Simulation summary

- silicon at the asymmetric Σ9 (111)/(-1-15)[1-10] tilt boundary in face-centered cubic copper, area per solute atom of 1.00 nm²: PBEsol (remark: the same calculation in r2SCAN missed its lab check) solute binding energy at the most stable site relative to a substitutional site in bulk Cu, negative if bound -0.21 eV
- Mo segregant at the Ti-terminated Cu(111)/TiN(111) coincidence interface, solute replacing the most compressed Cu atom, one per 0.66 nm², 4:3 surface-cell coincidence, 30° rotation, strain on TiN -2.4% and -2.4%: r²SCAN (remark: not checked against measurements; an idealized interface, with no sites tried inside the TiN) segregation energy from substitutional solution in bulk copper (negative when the solute is bound) -0.22 eV